First-principles data

Formula & Symmetry & System & Method & Formation energy [eV per atom] \\
\hline
In4SeS3 & Pmn21 & - & r2SCAN+rVV10 & -0.6 \\
lutetium hafnate & Cm & - & HSE06 hybrid DFT & -3.6 \\
Ni24Ru3OsZn4 & Cmmm & - & r2SCAN meta-GGA & 0.0 \\
AlGeSe4 & I-42m & - & r2SCAN+rVV10 & -0.5 \\
TaMo2N4 & P-3m1 & - & r2SCAN meta-GGA & -0.3 \\
InGa4Sb5 & Cmc21 & - & HSE06 hybrid DFT & -0.2 \\
magnesium hydroxide fluoride & Pnma & - & r2SCAN meta-GGA & -2.6 \\
Sr4Ga2O6Te & I4/mmm & - & r2SCAN+rVV10 & -2.6 \\
Cs2MgBr2Cl2 & I4/mmm & - & r2SCAN meta-GGA & -2.1 \\
Ag3SbSe2S2 & C2 & - & r2SCAN+rVV10 & -0.1 \\
Mo3Se3I & R-3 & - & r2SCAN meta-GGA & -0.6 \\
InO(NO3) & P21/c & - & rev-vdW-DF2 & -0.8 \\
Sn2Nb2O7 & Pbcn & - & HSE06 hybrid DFT & -2.2 \\
SrY11Zn2Se10 & P4/nmm & - & r2SCAN meta-GGA & -1.8 \\
Zr3Te8O22 & P-1 & - & r2SCAN meta-GGA & -1.7 \\
ilmenite magnesium metastannate & - & - & HSE06+D3 & -2.2 \\
strontium dialuminate & C2/c & - & r2SCAN meta-GGA & -3.3 \\
TlAg3Al4O12 & Im-3 & - & r2SCAN meta-GGA & -1.8 \\
Ta2Cu2CS2 & P-3m1 & - & r2SCAN meta-GGA & -0.5 \\
chalcopyrite CuAlS2 & I-42d & - & HSE06+D3 & -1.0 \\
Ir2CuC & P63/mmc & treated as non-magnetic & r2SCAN meta-GGA & 0.5 \\
K2Ni9In7Sb4 & R-3m & - & r2SCAN+rVV10 & -0.3 \\
ScCdSbTe & P4/mmm & - & r2SCAN+rVV10 & -0.7 \\
SrAu2O2 & I41/amd & - & r2SCAN meta-GGA & -1.2 \\